PBEsol predicts that the Ru_Cu defect in SrCu2O3 (Cmmm) (1 in 12) (remark: doubtful: two programs disagree under PBEsol) has a DOS within ~0.4 eV of E_F of 0.320 states/eV per atom, a net spin magnetization integrated over the cell of 2.993 Bohr magnetons and a largest atomic spin magnetic moment of 1.642 Bohr magnetons.
r2SCAN predicts that the V_Np^0 defect in neptunium trihydride (P-3m1) (48-atom cell) has a DOS within ~0.4 eV of E_F of 0.313 states/eV per atom, a near-E_F spin polarization of -6.85 %, a net spin magnetization integrated over the cell of 2.642 Bohr magnetons and a largest atomic spin magnetic moment of 3.640 Bohr magnetons.
PBEsol gives the Hg_Al defect in Rh2CuAl (P4/mmm) (1 in 8) a DOS within ~0.4 eV of E_F of 0.870 states/eV per atom.
PBEsol predicts that a neutral Zn vacancy (next to 1 Ca, 4 Ir and 5 Zn) in CaIr4Zn8 (I4/mmm) (26-atom cell) has a DOS within ~0.4 eV of E_F of 0.423 states/eV per atom.
r²SCAN+SOC gives the Al_Ti^0 defect in TiMo5PtAl (Pmm2) (32-atom cell) a DOS within ~0.4 eV of E_F of 0.828 states/eV per atom.
PBEsol gives the Al_Si defect in NpNi2Si2 (I4/mmm) (1 in 16) a DOS within ~0.4 eV of E_F of 1.703 states/eV per atom, a near-E_F spin polarization of -0.34 %, a net spin magnetization integrated over the cell of 0.679 Bohr magnetons and a largest atomic spin magnetic moment of 3.261 Bohr magnetons.
LDA gives the Sc_Zr defect (7-fold site) in Zr5InPb3 (P63/mcm) (1 in 20) a DOS within ~0.4 eV of E_F of 0.743 states/eV per atom.
r²SCAN+rVV10 predicts that the Ge_Al defect in NiAs-type aluminium arsenide (1 in 24) has a DOS within ~0.4 eV of E_F of 0.196 states/eV per atom.
vdW-DF-cx gives Cu3O (P-31m) a DOS within ~0.4 eV of E_F of 0.264 states/eV per atom.
HSE12s gives SrPdIn2Ga2 (Cmc21) a DOS within ~0.4 eV of E_F of 0.335 states/eV per atom and a mixing energy relative to SrPdIn4 and SrPdGa4 in the Cmcm structure of 36.92 meV per atom.
N12 predicts that the Si_i^0 defect in Sr2Pt4Al3Si (C222) (30-atom cell) has a DOS within ~0.4 eV of E_F of 0.450 states/eV per atom.
PBEsol gives Pd substituting for In in antiperovskite Sc3InN (Pm-3m) (14.3% Pd) a DOS within ~0.4 eV of E_F of 0.479 states/eV per atom.